Calculations on CsRbCaH4 (space group I4mm) with r2SCAN yield an in-plane electron effective mass m*_ab of 0.53 m_0.
Calculations on Pd9 Zn1 Zr2 (space group P4/mmm) with r2SCAN yield a main component V_zz of the EFG tensor at Zr of -0.03 ×10²¹ V/m², a main component V_zz of the EFG tensor at Zn of 0.48 ×10²¹ V/m², a Zn-site field-gradient asymmetry parameter of 0.00, a Zn NQCC (absolute value) of 1.43 MHz and a highest Zn NQR frequency of 0.428 MHz.
With r2SCAN, we obtain for perovskite NdRhO3 (space group Pnma) a second-order elastic constant C11 of 296 GPa, a second-order elastic constant C12 of 143 GPa, a second-order elastic constant C13 of 193 GPa, a second-order elastic constant C22 of 344 GPa, a second-order elastic constant C23 of 132 GPa and a second-order elastic constant C33 of 245 GPa.
Calculations on Na2 Np2 O7 Rb1 (space group P-1) with r²SCAN+U yield a net spin moment of 0.0 Bohr magnetons per atom.